{"formula": "T-YTaO4", "sg": "I41/a", "observed": "YTaO4 (phase not stated): density 7.5 g/cm³ (Nb-activated phosphor)", "xc": "r²SCAN", "crystal density [g/cm^3]": 7.49, "energy relative to the most stable decomposition products [meV/atom]": 15, "E_coh [eV/atom]": 7.45}
{"formula": "Hf2RuPb2", "sg": "I4/mmm", "xc": "r²SCAN", "crystal density [g/cm^3]": 12.46, "energy relative to the most stable decomposition products [meV/atom]": 151, "E_coh [eV/atom]": 5.17, "density of states at the Fermi level [per eV per atom]": 0.70}
{"formula": "ReB2-type tungsten diboride", "sg": "P6₃/mmc, no. 194", "observed": "WB2 (hexagonal): density 12.75 g/cm³", "xc": "r²SCAN", "crystal density [g/cm^3]": 11.93, "energy relative to the most stable decomposition products [meV/atom]": -33, "E_coh [eV/atom]": 7.15, "density of states at the Fermi level [per eV per atom]": 0.11}
{"formula": "PtSbAs", "sg": "Pnma, no. 62", "xc": "DFT-LDA", "crystal density [g/cm^3]": 10.21, "energy relative to the most stable decomposition products [meV/atom]": 161, "density of states at the Fermi level [per eV per atom]": 0.25}
{"formula": "BiCu₂SbS₄", "sg": "Pm, no. 6", "xc": "r2SCAN+D4", "crystal density [g/cm^3]": 5.84, "energy relative to the most stable decomposition products [meV/atom]": 73}
{"formula": "MgInAlO₄", "sg": "P4₁22, no. 91", "xc": "r²SCAN", "crystal density [g/cm^3]": 5.06, "energy relative to the most stable decomposition products [meV/atom]": 25, "E_coh [eV/atom]": 5.41}
{"formula": "chalcopyrite BeGeN₂", "xc": "r²SCAN", "crystal density [g/cm^3]": 4.95, "energy relative to the most stable decomposition products [meV/atom]": 6, "E_coh [eV/atom]": 5.07}
{"formula": "K₅LiCa₃Ge₆As₁₂", "sg": "P6̄2m, no. 189", "xc": "r²SCAN", "crystal density [g/cm^3]": 3.70, "energy relative to the most stable decomposition products [meV/atom]": 199, "E_coh [eV/atom]": 3.01}
{"formula": "PtSi (platinum silicide)", "sg": "I4/mcm, no. 140", "observed": "PtSi (orthorhombic, Pnma): density 12.4 g/cm³ (298 K)", "xc": "r²SCAN", "crystal density [g/cm^3]": 9.45, "energy relative to the most stable decomposition products [meV/atom]": 88, "E_coh [eV/atom]": 5.78, "density of states at the Fermi level [per eV per atom]": 0.15}
{"formula": "NbWSi", "sg": "P6̄2m, no. 189", "xc": "r²SCAN", "crystal density [g/cm^3]": 10.97, "energy relative to the most stable decomposition products [meV/atom]": -6, "E_coh [eV/atom]": 6.83, "density of states at the Fermi level [per eV per atom]": 0.31}
{"formula": "HgAlPSe", "sg": "Pca2₁, no. 29", "xc": "r2SCAN+rVV10", "crystal density [g/cm^3]": 5.88, "energy relative to the most stable decomposition products [meV/atom]": 33, "E_coh [eV/atom]": 3.19}
{"formula": "Ca₃Ta₄O₁₂F₂", "sg": "R3̄m, no. 166", "xc": "r²SCAN", "crystal density [g/cm^3]": 6.30, "energy relative to the most stable decomposition products [meV/atom]": 21, "E_coh [eV/atom]": 6.93}